Simulation summary

the gas-phase reaction W((CH3)3CN)2(N(CH3)2)2 → W(CH3C(CH3)N)((CH3)3CN)(N(CH3)2)2 + CH3 was studied in optB88-vdW//PBE0-D3(BJ) (remark: not checked against measurements), where its ΔH_r(T = 298 K) equals 274.7 kJ/mol.
Within RPBE//r2SCAN+rVV10, the etch step (*C)3SiH + O(g) → (*C)3Si• + OH(g) (O• taking H) on 4H-SiC(0001), with one H on each top Si atom (0.98 nm² cell) (remark: r2SCAN+rVV10 missed its lab check on barriers; no saddle was found; on the hexagonally stacked one of this polytype's two terraces; other bonds change too; semilocal DFT tends to lower or remove radicals' barriers) is found to have an effective activation energy E_a,eff (largest rise from any state to any subsequent state, desorption included) of 1.47 eV.
Within LDA, the layered Ruddlesden-Popper perovskite Ba2ZrO4 ((001) film at +2% biaxial strain, space group P42/ncm, the ideal Ruddlesden-Popper cell's axes a ≤ b) (remark: the same calculation in r2SCAN+rVV10 missed its lab check; r2SCAN+rVV10 missed a lab check of how strain shifts anatase's soft mode) is found to have a soft phonon frequency for polarization along a of 98 cm^-1, a b-axis soft-mode frequency of 98 cm^-1, a soft phonon frequency for polarization along c of 161 cm^-1, a soft-mode fraction of the ionic dielectric tensor component ε_ion,aa of 0.29, a proportion of the ionic dielectric response along b arising from the soft phonon of 0.29 and a c-axis soft-mode contribution normalized to the c-axis ionic dielectric constant of 0.45.
Within transition-state theory on HSE06-D3(BJ)//r2SCAN+rVV10, the reaction PH3(g) → PH2* + H* (dissociative adsorption; PH2 goes to the Si atom and H to the Ge atom) at neighbouring atoms of two dimers in one row (bare Si and bare Ge) on clean Si(001)-2×1 (2.36 nm² cell) (remark: r2SCAN+rVV10 missed its lab check on barriers; a state with two lone dangling bonds may have a lower, spin-polarized form) is found to have a lg(k/s⁻¹), adsorbed state → TS, at 400 °C of 7.9, a lg(k/s⁻¹), adsorbed state → TS, at 600 °C of 8.9, a lg(k/s⁻¹), adsorbed state → TS, at 800 °C of 9.6 and a lg(k/s⁻¹), adsorbed state → TS, at 1000 °C of 10.1.
the gas-phase reaction GaMe2(NHEt) → GaMe2 + NHEt was studied in a collision-limit estimate on ωB97M-V//PBE0-D3(BJ) (remark: not checked against measurements), where its log₁₀ of the upper-bound high-pressure-limit rate coefficient in s⁻¹ at 200 °C equals -20.5, its log₁₀ of the upper-bound high-pressure-limit rate coefficient in s⁻¹ at 300 °C equals -13.6 and its log₁₀ of the upper-bound high-pressure-limit rate coefficient in s⁻¹ at 400 °C equals -8.7.
A boron vacancy defect (Vac_{B}) in hexagonal boron nitride (at the measured lattice, charge -1, spin 1, about D3h symmetry, nucleus: B with 3 N at 1.43 to 1.45 Å, 3.81 Å from the atom with the most spin, mean of 3 alike) was studied in HSE06 (remark: in a test radical the isotropic part was over 25% off the all-electron value), where its a_iso(¹¹B) equals -0.77 MHz and its dipolar hyperfine coupling T of ¹¹B (A∥ = a_iso + 2T) equals 0.28 MHz.
the surface reaction AlH2I_ads → AlHI_ads + H_ads on single-crystal Cu(111) was studied in harmonic transition-state theory on r2SCAN+rVV10//rev-vdW-DF2 (remark: the same calculation in rev-vdW-DF2 missed its lab check on barriers), where its decadic logarithm of the forward rate coefficient in s⁻¹ at 200 °C equals 12.7, its decadic logarithm of the forward rate coefficient in s⁻¹ at 300 °C equals 12.8, its decadic logarithm of the forward rate coefficient in s⁻¹ at 400 °C equals 12.8 and its base-10 logarithm of the reactive sticking coefficient at 300 °C equals 0.0.
An In atom (bonded to 6 O at 2.05 to 2.43 Å) (the higher in coupling of 2 such) in a-InGaZnO4 cooled at a rate of 3 × 10¹² K/s (defect-free, quenched sample 4) was studied in HSE06 on r2SCAN geometries (remark: such values missed their lab check, which had only other elements; a learned potential made the glass), where its C_Q(¹¹⁵In) equals 320 MHz.
Within RPBE//rev-vdW-DF2, Al(CH3)2(a) → Al(CH3)(a) + CH3(a) on the molybdenum (111) surface is found to have an activation energy from the adsorbed reactant of 0.46 eV.
Within rev-vdW-DF2, Ir(111) with one Ir atom 2.2 Å below the surface replaced by Rh is found to have a vertical position of Rh above the clean surface's outermost atoms of -2.19 angstrom, a shift of Rh from its lattice site of 0.01 angstrom, a Rh–Ir NN distance of 2.70 angstrom, an atoms-in-molecules (AIM) charge of rhodium of 0.15 e and a Δr_max (host atoms) of 0.01 angstrom.
the aqueous cleavage of the Si-Si bond of Si(AsH2)(SiH3)(OH)-SiH3 (a cluster model of silicon with arsenic) by water (3 further explicit waters, in pure water, direct path with no adduct) was studied in LC-ωPBE-D3(BJ)/SMD//B3LYP-D4 (remark: this method missed its lab check), where its activation free energy at 25 °C (largest rise from the reactants or any earlier minimum) equals 122.4 kJ/mol and its common logarithm of the transition-state theory (TST) rate per bond per second in pure water at 25 °C equals -8.7.
Within PBEsol ΔSCF on r2SCAN+rVV10 geometries, a Cl atom (in Cl3Hf; bonded to Hf; one of 3 alike) of the adsorbed product of the step N-H* + HfCl4 → N-HfCl3* + HCl on non-crystalline Si3N4 functionalized with NH2 at 4.3 groups/nm² and NH at 4.3 groups/nm² (coverage 0.86 per nm²) (remark: not checked against measurements; one small patch, and a learned potential made the glass; the surface is metastable, as it has a lower form; the product may have lower forms) is found to have a Cl 2p3/2 core-level shift with respect to Hf-bound Cl in gaseous HfCl4 of -3.52 eV.
Within RPBE//r2SCAN+rVV10, the reaction Ru(C6H6)(chd) → C12H13Ru* + H* (by C-H scission; Ru(C6H6)(chd) = (benzene)(1,3-cyclohexadiene)ruthenium) on Ru (0001), bare (1.01 nm² cell) (remark: not checked against measurements) is found to have a ΔE_r for forming the adsorbed products from the non-interacting reactants, with the surface annealed of -0.27 eV.
the intermediate in the aqueous cleavage of the Nb-N bond of NbO(OH)2-NHNbO(OH)2 (a cluster model of the oxidised surface of a nitride of Nb) by HF with H3O⁺ (3 further explicit waters, etchant at 1 mol/L, its parts already together, a path on which the metal first binds the new group; at this point: with the bond whole and a new group other than water on the metal) was studied in B3LYP-D4/C-PCM, where its length of the Nb–N bond to the leaving group equals 2.202 angstrom, its niobium–fluorine distance in the new bond equals 1.935 angstrom and its ∠(new bond, bond to LG) equals 150 degrees.
Within r2SCAN-D4//ωB97X-D3(BJ), the gas-phase dissociative electron attachment e⁻ + PdCp(allyl) → PdCp + allyl⁻ (remark: not checked against measurements; a structure keeps a stray imaginary mode) is found to have a minimum energy thermochemically required for the reaction at 0 K of 2.76 eV.
Within ωB97M-V//ωB97X-D3(BJ), gaseous TaMeCl2 (name: dichloro(methyl)tantalum) (remark: not checked against measurements; a ground state's spin is unsure) is found to have a vertical ionisation energy (VIE) of 7.50 eV, an AIE of 7.15 eV, a vertical electron affinity (VEA) of 0.99 eV, an adiabatic electron affinity E_ea of 1.14 eV and a VDE (anion) of 1.34 eV.